Q: What does LDA give for tetragonal Au2InSn (P4mm) (at 4 GPa)?
A: The electronic density of states near the Fermi level (within about 0.2 eV) is 0.329 states/eV per atom and the ⟨v_F⟩ is 10.18 10⁵ m/s.

Q: What does PBEsol give for D022 TaGa3?
A: The electronic density of states near the Fermi level (within about 0.2 eV) is 0.194 states/eV per atom, the ⟨v_F⟩ is 3.754 10⁵ m/s, the intraband plasma frequency ω_p (E ∥ c) is 2.643 eV, the direction-averaged resistivity scaling figure of merit (ρ_0λ) is 37.52 10⁻¹⁶ Ω m², the in-plane ρλ product is 41.35 10⁻¹⁶ Ω m² and the c-axis resistivity–mean free path product is 31.66 10⁻¹⁶ Ω m².

Q: What does LDA give for tetragonal SnVGe2 (P-4m2) (on the lattice of SnSiGe2)?
A: The electronic density of states near the Fermi level (within about 0.2 eV) is 0.789 states/eV per atom, the ⟨v_F⟩ is 2.419 10⁵ m/s, the spin polarization P close to the Fermi level is 57.68 % and the highest spin magnetic moment among all atomic sites is 0.701 Bohr magnetons.

Q: What does r2SCAN give for a 2D form of PbSnGeTe4 (+1.6% biaxial strain in its plane)?
A: The electronic density of states near the Fermi level (within about 0.2 eV) is 0.486 states/eV per atom.

Task: estimate the PBE+SOC result for tetragonal TlInBi2 (P4/mmm).
Answer: electronic density of states near the Fermi level (within about 0.2 eV) 0.532 states/eV per atom

Q: What does PBE give for rhombohedral Fe4Pd (R-3m)?
A: The electronic density of states near the Fermi level (within about 0.2 eV) is 0.920 states/eV per atom, the spin polarization P close to the Fermi level is -66.17 % and the highest spin magnetic moment among all atomic sites is 2.737 Bohr magnetons.

Q: What does r2SCAN+rVV10 give for orthorhombic CuO (Cmce) (+2.4% biaxial strain in the (001) plane, other dimensions held)?
A: The electronic density of states near the Fermi level (within about 0.2 eV) is 0.664 states/eV per atom.

Task: estimate the LAK result for tetragonal Rb2Sn2O5 (P4/mmm) (-1.2% uniaxial strain along [100]).
Answer: electronic density of states near the Fermi level (within about 0.2 eV) 0.044 states/eV per atom

Q: What does PBEsol+U give for rhombohedral CaCeRu2O6 (R32) (at 2 GPa)?
A: The electronic density of states near the Fermi level (within about 0.2 eV) is 0.621 states/eV per atom, the spin polarization P close to the Fermi level is -27.45 % and the highest spin magnetic moment among all atomic sites is 0.714 Bohr magnetons.

Task: estimate the r2SCAN result for tetragonal Cd4SeSTe2 (P4/mmm) (remark: doubtful).
Answer: electronic density of states near the Fermi level (within about 0.2 eV) 0.170 states/eV per atom

Task: estimate the PBE result for tetragonal CoNi2Si6 (I4/mmm) (-1% biaxial strain in the (110) plane).
Answer: electronic density of states near the Fermi level (within about 0.2 eV) 0.163 states/eV per atom, total energy per atom referenced to zero strain 1.681 meV/atom and direction-averaged in-plane stress σ_ip (positive for tension) -2.101 GPa

Task: estimate the PBEsol result for tetragonal CuSn4 (I4/mmm) (on the lattice of CuIn4).
Answer: electronic density of states near the Fermi level (within about 0.2 eV) 0.453 states/eV per atom

Task: estimate the PBE result for tetragonal RuCoB2 (I-4m2).
Answer: electronic density of states near the Fermi level (within about 0.2 eV) 0.514 states/eV per atom

Task: estimate the PBEsol result for cubic HfZr3N4 (Pm-3m).
Answer: electronic density of states near the Fermi level (within about 0.2 eV) 0.326 states/eV per atom

Q: What does r2SCAN give for monoclinic AgCu2Ge (Pm)?
A: The electronic density of states near the Fermi level (within about 0.2 eV) is 0.257 states/eV per atom.

Q: What does PBE+D3(BJ) give for orthorhombic Cr2O3S3 (Cmm2) (on the lattice of Mo2O3S3) (remark: doubtful)?
A: The electronic density of states near the Fermi level (within about 0.2 eV) is 0.177 states/eV per atom.